First-principles data

Boltzmann equation in r2SCAN, with Ca's mass set to 137.3 run on Ca4PdO6 (space group R-3c), temperature: 300, mass of: Ca, mass: 137.3 finished: share of the lattice thermal conductivity that is tunnelling between modes at 300 K by the Boltzmann equation in r2SCAN, with one element's mass changed = 12.81 %, share of the heat-carrying phonons' scattering that is by four-phonon collisions at 300 K by the Boltzmann equation in r2SCAN, with one element's mass changed = 7.9 %, free path beyond which half of the heat is carried at 300 K by the Boltzmann equation in r2SCAN, with one element's mass changed = 18.5 nm, lattice thermal conductivity along a at 300 K by the Boltzmann equation in r2SCAN, with one element's mass changed = 2.54 W/(m K), lattice thermal conductivity along b at 300 K by the Boltzmann equation in r2SCAN, with one element's mass changed = 2.54 W/(m K), lattice thermal conductivity along c at 300 K by the Boltzmann equation in r2SCAN, with one element's mass changed = 3.72 W/(m K)
r2SCAN+rVV10 run on ordered Mg0.75Zn0.25S (space group P-43m, cubic) finished: shear modulus = 23 GPa, Young's modulus = 62 GPa
DFT-HSE06 run on SnGa4Sb2Se (space group I-4, tetragonal) finished: calculated band gap = 0.44 eV
DFT-r2SCAN run on Zn3Ag2Sm (11-20) (space group P6/mmm, hexagonal) finished: surface energy = 1.14 J/m²
Boltzmann equation in r2SCAN+rVV10 run on GdTe3 (space group Cmcm) (remark: without scattering by electrons or spins; metallic, and in good metals electrons carry most of the heat; the lattice part leaves out scattering by electrons, so may be too high) finished: electronic thermal conductivity by Wiedemann Franz at 300 K (PBEsol) = 56.00 W/(m K), ratio of the best direction's lattice thermal conductivity to the worst's at 300 K by the Boltzmann equation in r2SCAN = 8.42, lattice thermal conductivity in its worst direction at 300 K by the Boltzmann equation in r2SCAN = 0.60 W/(m K), mean lattice thermal conductivity in r2SCAN with dispersion forces at 300 K = 3.56 W/(m K)
Boltzmann equation in r2SCAN run on Tm2O2CN2 (space group P-3m1, trigonal) finished: share of the lattice thermal conductivity that is tunnelling between modes at 300 K by the Boltzmann equation in r2SCAN = 2.54 %, ratio of the best direction's lattice thermal conductivity to the worst's at 300 K by the Boltzmann equation in r2SCAN = 1.69, lattice thermal conductivity in its worst direction at 300 K by the Boltzmann equation in r2SCAN = 6.14 W/(m K), mean width of the phonons, as a share of their frequency, at 300 K by the Boltzmann equation in r2SCAN = 1.83 %, mean lattice thermal conductivity in r2SCAN at 300 K = 8.95 W/(m K)
DFT-r2SCAN run on BaCaGe (space group Pnma) finished: net moment = 0.00 μB per atom
DD-r2SCANH with spin-orbit coupling run on CaMg2As2 (space group P-3m1) finished: calculated band gap = 2.19 eV
r2SCAN+rVV10 run on HfH2S (space group P-3m1, trigonal) finished: energy of formation = -0.95 eV per atom
r2SCAN+U run on VIn3O6 (space group R-3, rhombohedral) finished: density = 6.58 g/cm³, energy above competing phases = 31 meV/atom
DFT-PBEsol run on WZnO4 (space group P2/c, monoclinic), carriers: electrons, per-atom: 0.05 finished: superconducting temperature with 0.05 electrons per atom = 1.9 K, superconducting temperature by anisotropic theory with 0.05 electrons per atom = 3.0 K, electron-phonon coupling λ with 0.05 electrons per atom = 0.44, logarithmic mean energy of the phonons that couple with 0.05 electrons per atom = 28.9 meV
r2SCAN+U run on MoY2O5 (space group Pnma, orthorhombic) finished: bulk modulus = 199 GPa
DFT-r2SCAN run on YbCuAs2 (space group P4/nmm) (remark: the magnetic order is undecided) finished: net moment = 0.00 μB per atom
r2SCAN with the coupling to phonons run on GaNb4C2 (space group Cmcm, orthorhombic) finished: Sommerfeld coefficient γ in r2SCAN, with any correction for spin-orbit coupling = 9.38 mJ/(mol K²)
strained cells' levels (r2SCAN, without spin-orbit coupling) run on Sc2TeS2 (space group Immm, orthorhombic) finished: holes' deformation potential = 3.6 eV
a thermal average over PBEsol's bands (fitted to HSE06's, with spin-orbit coupling) run on Ca2GeSe2S2 (space group Ama2, orthorhombic) finished: electrons' conductivity mass on HSE06's bands = 0.504 mₑ, holes' conductivity mass on HSE06's bands = 1.174 mₑ
DFT-r2SCAN run on Li2SiSe3 (space group Cmc21, orthorhombic) finished: density = 3.35 g/cm³, energy above competing phases = 9 meV/atom, cohesive energy = 3.57 eV/atom
isotropic Eliashberg theory in r2SCAN run on NaCl-type LaO finished: superconducting temperature by isotropic Eliashberg theory in r2SCAN = 12.5 K
DFT-r2SCAN run on Nb3Al2N (space group P4132), (520) surface finished: surface energy = 2.42 J/m²
Meep, on r2SCAN with the gap of HSE06 run on Sc2S3O12 (space group R-3c, rhombohedral) finished: wire-grid extinction ratio at 193 nm = 0.1 dB, wire-grid transmittance at 193 nm = 95 %
perturbation theory (r2SCAN) run on Na2ZnO2 (space group P21/c) finished: electronic permittivity, as AMSET was given it = 3.3
DFT-r2SCAN run on Ti2HfO6 (space group P42/mnm, tetragonal) finished: net moment = 0.00 μB per atom
r2SCAN's bands fitted to HSE06's (with spin-orbit coupling) run on Zn2MgSe3 (space group Cc, monoclinic) finished: band gap of the bands used, in HSE06 with spin-orbit coupling = 2.65 eV
DFT-r2SCAN run on Al4Y4O11 (space group P1, triclinic) finished: density = 5.23 g/cm³, energy above competing phases = 82 meV/atom, cohesive energy = 6.72 eV/atom